(112̄0) GaSiPN₄ surface [R3̄, rhombohedral]
functional: r²SCAN
surface energy: 2.25 J/m²